| compound | symmetry | system | theory | remark | calculated bandgap [eV] | lab value |
|---|---|---|---|---|---|---|
| ZnBrI | #186 | under 4 GPa pressure | LDA | - | 1.63 | - |
| iodine azide (N3I) | #36 | under 4 GPa pressure | SOGGA11-X | - | 4.30 | - |
| AgTaO3 | Pm-3m | on the lattice of KTaO3 | LDA | - | 1.53 | - |
| Cd3Zn4SSe6 | #8 | uniaxially strained by -0.75% along [010] | BLYP | - | 0.94 | - |
| hafnium triselenide (HfSe3) | #11 | -3% (001) biaxial strain | HSE06+D3(BJ) | doubtful | 0.42 | unstrained HfSe3 (ZrSe3 type, P21/m): optical gap 1.02 eV (diffuse reflectance spectroscopy) |
| vanadium aluminium carbide (V2AlC) | #160 | - | HSE06 | - | 0.00 | V2AlC (MAX phase): band gap 0 eV (metallic, no gap) |
| dipalladium silicide (Pd2Si) | #194 | fixed Co2Si cell | AM05 | - | 0.00 | unstrained Pd2Si (P-62m): band gap 0 eV (a metal, no gap) |
| Ba2TcSe4 | #139 | - | r2SCAN | - | 0.00 | - |